{"compound": "hydroxylated (0001) surface of wurtzite ZnO with 5.6 bridging OH groups per nm²", "system": "surface Zn atom (bonded to 4 O, and to F of the adsorbate; 1.1 Å below the adsorbate-free surface's top heavy atom) beside reacted ClF3 (split into ClF2 (on O and Zn) and F (on Zn)), θ = 0.92 nm⁻²", "method": "PBEsol ΔSCF on r2SCAN+rVV10 geometries", "remark": "its lab check passed, but had no case like this; the slab has an unscreened polarization field; the slab's own field lowers the top's lines by roughly 0.2 eV against the substrate's; other products may be lower", "Zn 2p3/2 binding energy shift relative to the substrate peak [eV]": 0.15}